DFT results

[r²SCAN+SOC] Sc4Sb2PS (space group P2/m), neutral Sc-on-Sb antisite (site 1 of 2), 32-atom cell, from the pure elements (remark: doubtful: it includes the strain energy of another functional's geometry): defect formation energy = 4.39 eV
[r2SCAN] tetragonal Ti4Fe5Ga(110) (space group No. 123), 4.1 Å film (remark: doubtful): mean distance to the nearest neighbour = 2.482 Å, distance between the film's outermost nuclei = 3.132 Å, shortest distance between two atoms = 2.472 Å
[HSE06] tetragonal SrPdAgGe2 (space group No. 119), Ga atom occupying a Ge lattice site, 1 in 10: substitution energy = -0.01 eV
[r2SCAN] orthorhombic La7Ir2Te2 (space group No. 44), neutral La vacancy (site 1 of 4), 33-atom cell: mean outward shift of the defect site's first shell of neighbours = -0.095 Å, largest shift of a host atom = 0.661 Å
[optB88-vdW] WRu2 (space group C2/c), Hf substituting for W, 1 in 16: density of states within about 0.4 eV of the Fermi level = 0.809 states/eV per atom
[r2SCAN] tetragonal KMg4Sb3 (space group No. 123), neutral K vacancy, 32-atom cell: mean outward shift of the defect site's first shell of neighbours = -0.007 Å, largest shift of a host atom = 0.093 Å
[LDA] NbS2 (space group P-6m2), sheet, 3 layers: density of states within about 0.2 eV of the Fermi level = 0.839 states/eV per atom
[r²SCAN+SOC] hexagonal Zr3Nb2Sn3 (space group No. 193), Cd atom occupying a Sn lattice site, 1 in 12: substitution energy = 1.31 eV
[HSE12s] Pd2Cu3 (space group C2/m), neutral O interstitial, 30-atom cell: density of states within about 0.4 eV of the Fermi level = 0.189 states/eV per atom
[optB86b-vdW] Y3O4Cl (space group Cmcm): calculated widest gap near the Fermi level = 4.228 eV, calculated gap between filled and empty levels = 4.228 eV
[TM] tetragonal Ca2CoNi3As4 (space group No. 115), neutral Ni interstitial, 30-atom cell, from the pure elements (remark: doubtful: it includes the strain energy of another functional's geometry): defect formation energy = 1.60 eV
[vdW-DF-C09] HfZr2TiTe8 (space group P2/m), sheet, 2 layers (remark: doubtful): density of states within about 0.2 eV of the Fermi level = 0.252 states/eV per atom
[HSE06] MnAg3S4 (space group I-42m), (100) surface, 8.4 Å film: calculated band gap = 0.00 eV
[vdW-DF3-opt2] orthorhombic In3GaAs3Sb (space group No. 38), neutral In vacancy (next to 4 As), 32-atom cell, from the pure elements (remark: doubtful: it includes the strain energy of another functional's geometry): defect formation energy = 3.00 eV
[PBEsol] orthorhombic Zr3S (space group No. 63): density of states within about 0.4 eV of the Fermi level = 0.742 states/eV per atom
[r2SCAN] monoclinic AuSn4Sb2 (space group No. 12): volume = 29.3 Å³/atom
[r²SCAN+D4] tetragonal Cu4Zn5 (space group No. 139) (remark: doubtful: it includes the strain energy of another functional's geometry): energy of formation = -0.08 eV/atom
[SevenNet-l3i5 (machine-learned potential)] cubic HfIr2Zn (space group No. 225), Li atom occupying a Zn lattice site, 1 in 8: substitution energy = 0.07 eV
[WC] monoclinic Cd9Hg6Te2Se13 (space group No. 8), far pair: calculated gap between filled and empty levels = 0.000 eV
[PBEsol] triclinic SrAu2SnSeS3 (space group No. 1) (remark: doubtful): mean electron mass = 0.41 m_e
[PBEsol] TiNiSi-type MnCoGe(010), 5.6 Å film: net moment = 1.37 μB/atom
[LDA] V10Mn (space group C2/m): density of states within about 0.4 eV of the Fermi level = 1.420 states/eV per atom
[HSE06] RbKAg2Te2 (space group P-3m1), Co substituting for Ag, 1 in 8: calculated widest gap near the Fermi level = 1.244 eV, calculated gap between filled and empty levels = 1.244 eV, net spin moment of the cell = 2 μB, largest spin moment on one atom = 1.963 μB
[HSE06] tetragonal V2CoNi2Si4 (space group No. 107): calculated band gap = 0.00 eV
[r²SCANh] monoclinic Ge2Sb4STe7 (space group No. 8), neutral Te vacancy (site 5 of 7), 42-atom cell (remark: doubtful): calculated widest gap near the Fermi level = 0.428 eV, calculated gap between filled and empty levels = 0.428 eV
[SevenNet-l3i5 (machine-learned potential)] tetragonal Sc4Ru3In (space group No. 123), neutral Sc vacancy, 32-atom cell, from the pure elements: defect formation energy = 2.27 eV
[PBEsol] monoclinic Ni3Cu (space group No. 12), Zn atom occupying a Cu lattice site, 1 in 9: substitution energy = -0.50 eV
[MACE-MPA-0 (machine-learned potential)] Ga2Al3O8 (space group C2/m): shear modulus (Hill average) = 70.13 GPa, Young's modulus (Hill average) = 183.2 GPa, Poisson's ratio (Hill average) = 0.306, longitudinal speed of sound in a polycrystal = 7.549 km/s, transverse speed of sound in a polycrystal = 3.993 km/s, elastic Debye temperature = 614.4 K
[HSE06] orthorhombic V3C (space group No. 59): density of states within about 0.4 eV of the Fermi level = 0.405 states/eV per atom
[rev-vdW-DF2] monoclinic LiH3SO (space group No. 12): volume = 11.5 Å³/atom
[r²SCAN+D3(BJ)] monoclinic CoC4N2H8O4 (space group No. 12), neutral C vacancy (3-fold site), 38-atom cell: net spin moment of the cell = 6 μB, largest spin moment on one atom = 2.572 μB
[r²SCAN+rVV10] triclinic K2PbSeTe (space group No. 2): calculated widest gap near the Fermi level = 1.370 eV, calculated gap between filled and empty levels = 1.370 eV